We ran HSE06 on r2SCAN geometries on an In atom (bonded to 5 O at 2.11 to 2.15 Å) in low-density non-crystalline InGaZnO<sub>4</sub> (mass density 5.53 g/cm³) (defect-free, quenched sample 6) (remark: such values missed their lab check, which had only other elements; a learned potential made the glass) and found that its ¹¹⁵In quadrupolar coupling constant C_Q is 197 MHz.

When an ordered alloy formed by replacing 1 out of every 8 N atoms with Sb in aluminium nitride (AlN) (space group P6<sub>3</sub>mc) (wurtzite structure, neutral Al8N7Sb cell of symmetry P3m1, in tension along [0001], other stresses relaxed) is calculated with RPBE (remark: not checked against measurements; earlier instabilities weren't tested; the crystal gives way abruptly), the theoretical tensile strength, taken at the first true-stress peak is 18.4 GPa and the ε<sub>eng</sub> at peak tensile stress is 9.1 %.

When gaseous GeCl2(NEtMe)⁺ (cation of: dichloro(ethylmethylamido)germanium) is calculated with ωB97M-V//ωB97X-D3(BJ) (remark: the ion is at best metastable), the 2S+1 (ground state) is 1.

When a Ga atom (bonded to 4 O; 3.25 Å from the defect) at interstitial H (charge -1; as H on metal; nearest metals Ga at 1.5 Å, Ga at 2.0 Å, Ga at 3.2 Å, Zn at 3.3 Å and Ga at 3.6 Å) in amorphous Ga-Zn-O with Ga:Zn = 5:1 is calculated with DFT-r2SCAN (remark: not checked against measurements; a learned potential made the glass; usually not the lowest form at this charge; includes a lasting rearrangement of the glass; without the cell's charged background, about 0.2 eV higher per unit of positive charge; with the core hole its sign may differ), the ΔE<sub>B</sub>(Ga 1s, initial state) with respect to the pristine-film Ga average is -0.28 eV and the ΔE<sub>B</sub>(Ga 1s, initial state) with respect to the same site in the defect-free cell is 0.16 eV.

When a-In-Ga-Zn-O (In:Ga:Zn = 1:4:1) containing an H_i defect is calculated with HSE06 (relaxed in HSE06) (remark: a learned potential made the glass; the activation energy is too high, to judge by measurements), the σ(E<sub>m</sub>) for long-range migration from the deepest site, over samples, q = +1 is 0.12 eV.

We ran ωB97X-D3(BJ) on gaseous Sn(OH)4⁻ (doublet, anion of: tetrahydroxotin) and found that its ZPE correction is 1.422 eV.

We ran RPBE//rev-vdW-DF2 on AlH(N(CH3)2)2 adsorbed on Al-terminated Al3Ti(110) (remark: the same calculation in rev-vdW-DF2 missed its lab check on binding energies) and found that its G<sub>ads</sub> (harmonic), 10 Pa, 200 °C is 0.06 eV, its G<sub>ads</sub> (harmonic), 10 Pa, 300 °C is 0.37 eV and its G<sub>ads</sub> (harmonic), 10 Pa, 400 °C is 0.69 eV.

We ran DFT (LDA) on a 5-layer stack of WSe2 in AbA CaC AcA CaC AbA stacking (sites lettered from the bottom, anions in capitals) (remark: not checked against measurements) and found that its vertical distance between the adjacent surface atomic planes of layers 1 and 2, counted from the bottom is 3.083 Å, its vertical distance between the adjacent surface atomic planes of layers 2 and 3, counted from the bottom is 3.074 Å, its vertical distance between the adjacent surface atomic planes of layers 3 and 4, counted from the bottom is 3.074 Å and its vertical distance between the adjacent surface atomic planes of layers 4 and 5, counted from the bottom is 3.083 Å.

When gaseous [LiCl]2 (name: lithium chloride dimer) is calculated with ωB97M-V//ωB97X-D3(BJ), the energy change on structural relaxation of the cation after vertical ionization is -1.20 eV.

When tetragonal (P42/nmc) HfO2 with La on 6.25% of the cation sites and compensating vacancies on 1.56% of the O sites (clamped to the polar phase's (111) plane at -3% biaxial strain, in its own lowest orientation, one quasi-random Hf30La2O63 cell) is calculated with r2SCAN+rVV10 (remark: the tetragonal cell is distorted, and is tetragonal only on average), the volume/cation is 33.19 Å3 and the in-plane film stress, averaged over the two in-plane directions (tensile > 0) is -5.0 GPa.

We ran r2SCAN+rVV10 on the reaction F* + H* → HF(g) (recombinative desorption) at two bonded surface atoms (Ge-F and Ge-H) on otherwise H-terminated Si(110) (1.25 nm² cell) and found that its R(F-H) in the transition-state geometry, new bond is 1.24 Å, its TS bond length of the Ge–H bond that is cleaved is 1.81 Å, its TS bond length of the Ge–F bond that is cleaved is 2.02 Å and its lower bound on ν‡ (imaginary mode, absolute value) is 1136 cm^-1.

When the reaction O-InMe2* + O → O-InMe(CH2)* + OH (hydrogen abstraction by a radical; following O-H* + InMe3 → O-InMe2* + CH4; the grafted In is bonded to one O and one OH of the surface) on hydroxylated bixbyite In<sub>2</sub>O<sub>3</sub>(111) surface with a bridging OH density of 3.4 nm⁻² (1.78 nm² cell) is calculated with rev-vdW-DF2//r2SCAN+rVV10 (remark: not checked against measurements), the E<sub>rxn</sub> (separated products vs. separated reactants) is -0.19 eV.

When a neutral Ne atom interacting with a neutral Ga atom in vacuum (lowest electronic state found, relative to the separate atoms) is calculated with scalar-relativistic MP2 (remark: not checked against measurements), the pair interaction energy at an interatomic distance of 0.45 Å is 843.2 eV, the pair interaction energy at an interatomic distance of 0.5 Å is 619.2 eV, the pair interaction energy at an interatomic distance of 0.6 Å is 355.6 eV, the pair interaction energy at an interatomic distance of 0.8 Å is 134.8 eV, the pair interaction energy at an interatomic distance of 0.9 Å is 81.12 eV and the pair interaction energy at an interatomic distance of 1 Å is 48.84 eV.

We ran DFT-PBEsol on 5-atom Au cluster on a free-standing MoS<sub>2</sub> monolayer with 1/16 of the top-layer S atoms removed (lowest form found, unreacted with the surface) (remark: the same calculation in r2SCAN+rVV10 missed its lab check; each separated part has a vacancy of its own) and found that its per-atom dissociation energy of the supported cluster into isolated adatoms is -0.42 eV, its adatom detachment energy (one atom, final state an isolated adatom) is -0.18 eV and its energy cost of dividing into two surface-bound clusters with 3 and 2 atoms is -0.02 eV.

We ran r2SCAN+rVV10 on a surface W atom (bonded to 10 W, and to C of the adsorbate; level with the adsorbate-free surface's top heavy atom) beside reacted SiMe3(NHSiMe3) (split into C5H16NSi2 (on W) and CH3 (on W)) on adsorbate-free W(110) (coverage 0.88 per nm²) (remark: other products may be lower) and found that its minimum bond distance r<sub>min</sub>(W–W) is 2.68 Å, its maximum W–W bond length is 3.17 Å and its W–C bond length to the adsorbate is 2.26 Å.

We ran DFT-PBEsol on antipolar orthorhombic (Pbca) HfO2 with Gd on 6.25% of the cation sites and Ta on 6.25% of the cation sites (stress-free, one quasi-random Hf28Gd2Ta2O64 cell) (remark: not checked against measurements) and found that its smallest of the three pseudocubic lattice parameters is 5.009 Å, its pseudocubic lattice parameter b<sub>pc</sub>, with a<sub>pc</sub> ≤ b<sub>pc</sub> ≤ c<sub>pc</sub> is 5.062 Å and its longest edge of the pseudocubic cell is 5.227 Å.

When an Ru atom dissolved interstitially in amorphous Ti<sub>47</sub>N<sub>33</sub>O<sub>20</sub> (relaxed from the largest voids, mean over sites) is calculated with DFT-r2SCAN (remark: this method missed its lab check; a learned potential made the glass; single hops understate the barrier to diffusion), the lowest barrier for a single hop is 1.27 eV and the transition-state solution energy for the easiest hop, relative to bulk ruthenium is 2.87 eV.

We ran RPBE//rev-vdW-DF2 on the Al-terminated γ-TiAl(110) surface with adsorbed Al(CH<sub>3</sub>CH(CH<sub>3</sub>)O)Cl<sub>2</sub> (remark: the same calculation in rev-vdW-DF2 missed its lab check) and found that its ΔE<sub>ads</sub> (negative for stable adsorption) is -1.48 eV and its formation energy relative to Al(s), CH<sub>4</sub>(g), H<sub>2</sub>O(g), HCl(g) and H<sub>2</sub>(g) is -1.48 eV.

We ran DD-RSH-CAM on a Pd<sub>i</sub> center in α-trisilicon tetranitride (remark: a lower state may be missing; a further charge may be stable; the carriers may be the host's own; a charge may not be stable; this method missed its lab check) and found that its lowest thermodynamically stable charge state is -4 e.

We ran r2SCAN on r2SCAN+rVV10 geometries on a surface O atom (bonded to 3 Mo, and to Si of the adsorbate; 0.3 Å above the adsorbate-free surface's top heavy atom) beside reacted SiH4 (split into SiH3 (on O) and H (on Mo)) on O-covered Mo(110) (0.50 ML, threefold sites, 2×1) (coverage 0.89 per nm²) (remark: other products may be lower) and found that its Bader atomic charge q(O) in the electronic ground state is -1.44 e and its final-state partial charge on O from Bader analysis, including the charge of the core hole is -0.92 e.

We ran transition-state theory on HSE06-D3(BJ)//r2SCAN+rVV10 on SiH2Cl2 adsorbed on buckled-dimer p(2×2) phase of the clean (100) face of germanium (1.28 nm² cell, gas at 10 Pa) (remark: not checked against measurements) and found that its base-10 logarithm of the equilibrium fractional coverage of the intact adsorbate at 250 °C, without reactions is -6.2.

We ran DFT-r2SCAN on an O atom (bonded to 3 In; 1.60 Å from the defect) at an O vacancy holding two H (charge +2; as one H on metal and a hydroxyl; the missing O was bonded to 2 In and 1 Zn; nearest metals Zn at 1.9 Å, In at 2.0 Å, In at 2.3 Å, In at 3.2 Å and In at 3.4 Å) in amorphous In-Zn-O with In:Zn = 1:1 (remark: not checked against measurements; a learned potential made the glass; without the cell's charged background, about 0.2 eV higher per unit of positive charge; with the core hole its sign may differ) and found that its ΔE<sub>B</sub>(O 1s, initial state) with respect to the pristine-film O average is 0.14 eV and its ΔE<sub>B</sub>(O 1s, initial state) with respect to the same site in the defect-free cell is 0.48 eV.

When the gas-phase ligand exchange Cu(P(CH3)3)Cp + AlH3 → CuH(P(CH3)3) + AlH2Cp is calculated with r2SCAN-D4 on a saddle from the learned potential OrbMol-v2 (remark: not checked against measurements; DFT didn't confirm this saddle), the transition-state energy without ZPE or thermal corrections vs. the free reactants (singlet route, step 1 of 2) is -62.8 kJ mol⁻¹.

We ran optB88-vdW//r2SCAN+rVV10 on methoxo(methyl)bis(methylcyclopentadienyl)hafnium adsorbed on a full inhibitor layer of acetic acid (bound by AcOH + OH* → C2H3O2* + H2O; 6.7 per nm²), less one molecule per cell, on amorphous HfO<sub>2</sub> surface bearing 6.7 OH groups per nm² (1.19 nm² cell) (remark: not checked against measurements; one patch of a glass that a learned potential made) and found that its molecular adsorption energy (negative if bound) is -1.04 eV.

When SiBr<sub>3</sub>_ads → SiBr<sub>2</sub>_ads + Br_ads on silicon-terminated TaSi<sub>2</sub>(10-12) is calculated with r2SCAN+rVV10//rev-vdW-DF2 (remark: not checked against measurements), the ΔE<sub>r</sub> (each adsorbed species calculated separately) is -0.39 eV.

We ran LAK on vanadium aluminium carbide MAX phase (space group P6<sub>3</sub>/mmc) (r2SCAN structure) and found that its ⟨v<sub>F</sub>⟩ is 4.07 ×10⁵ m/s.

We ran harmonic transition-state theory on RPBE//rev-vdW-DF2 on HCO(ads) → CO(ads) + H(ads) on ε-TaN(10-11) (N termination) (remark: the saddle has no imaginary mode on a rigid slab; the barrier may be too low, as DFT didn't follow the whole path) and found that its decadic logarithm of the forward rate coefficient in s⁻¹ at 200 °C is 2.1, its decadic logarithm of the forward rate coefficient in s⁻¹ at 300 °C is 4.2, its decadic logarithm of the forward rate coefficient in s⁻¹ at 400 °C is 5.7 and its log10 of the reverse reaction rate per site in s⁻¹ at unit coverages and 300 °C is 7.9.

When an ordered monolayer of the alcohol C12H26O (R-OH → RO* + H*, R = dodecyl, H* on a surface anion) on bare (0001)-oriented α-Al<sub>2</sub>O<sub>3</sub> substrate (5.11 molecules per nm², 1 per cell) is calculated with rev-vdW-DF2, the tail gauche bond count is 0 per cell, the ⟨N<sub>bonds</sub>⟩ (molecule–surface) is 1 per molecule and the O(molecule)–Al(surface) bond length is 1.71 Å.

When bilayer InSe (parallel, AbbA BccB → AbbA CaaC sliding) (at +4% biaxial strain, sites lettered from the bottom, anions in capitals) is calculated with optB86b-vdW (remark: not checked against measurements; sensitive to the choice of valence shells), the energy per unit length of a shear soliton (FK model) is 0.687 eV/nm, the tensile domain wall energy γ<sub>DW</sub> from the Frenkel-Kontorova model is 1.076 eV/nm and the domain wall (DW) width (tensile type, Frenkel-Kontorova estimate) is 4.53 nm.

We ran CCSD(T)//ωB97X-D3(BJ) on the gas-phase dissociative ionization e⁻ + MgH(vinyl) → MgH⁺ + C2H3 + 2 e⁻ (remark: not checked against measurements) and found that its thermodynamic threshold energy at 0 K is 10.02 eV.

When the reaction OH* + EtOH → OEt* + H2O (EtOH = ethanol) on a-WO<sub>3</sub> with 4.1 OH/nm² (W native oxide model) (1.46 nm² cell) is calculated with rev-vdW-DF2//r2SCAN+rVV10 (remark: not checked against measurements; one patch of a glass that a learned potential made), the reaction energy including product desorption, relative to the separated reactants is -0.17 eV.

When an O vacancy near the interface of SiO<sub>2</sub> on 4H-SiC, polar (0001)/(000-1) faces (3.1 Å into the amorphous SiO2 from interface 1, the Si face, (0001), of 4H-SiC against SiO2, at a site bonded to 2 Si) is calculated with HISS (remark: one site in one model; the same calculation in HSE06 missed its lab check), the position of the +2/0 charge transition level relative to the valence-band maximum of 4H-SiC is 1.00 eV.